First-principles data

Q: What does r²SCAN give for Zr on Y's site next to interstitial O in cubic Y2O3 (Ia-3) (in its lowest form at each charge) (remark: not checked against measurements)?
A: The transition level ε(+1/-1) measured from the VBM is 0.98 eV, the dε(+1/-1)/dP, referenced to the VBM is 1 meV/GPa and the pressure coefficient of EC − ε(+1/-1) is 27 meV/GPa.

Task: estimate the ωB97M-V/SMD//B3LYP-D4 result for the aqueous-phase Si-C oxidation of SiF₃-CH₂SiH₃ (cluster model of either SiC or SiCO) by H₂SO₅ (nonconcerted oxidation, 3 additional explicit H₂O, 1 M preformed etchant complex) (remark: this method missed its lab check; B3LYP-D4 and ωB97M-V disagree, so the saddle may be misplaced; probably too high, as this functional overestimates saddles with a long O-O bond).
Answer: overall free-energy barrier ΔG‡ (25 °C, largest climb from the reactants or any earlier minimum) 148.5 kJ/mol and log₁₀(k_TST/s⁻¹) per bond (25 °C, [preassociated etchant] = 1 M) -13.2